First-principles data

| Crystal | System | Theory | Remark | Lattice thermal conductivity at 300 K (perpendicular to c) [W/(m K)] | Lattice thermal conductivity at 300 K (along c) [W/(m K)] |
|---|---|---|---|---|---|
| 4H-SiC | vacant C lattice site, 4H polytype, hexagonal (h) C site, charge +2, no free-carrier scattering, 1e20 defects/cm³ | r²SCAN + T-matrix and Boltzmann transport | this method missed its lab check on dopants that give free carriers; the defect's scattering is probably a little low; a lower structure may have been missed; this charge state may not be the stable one | 194 | 169 |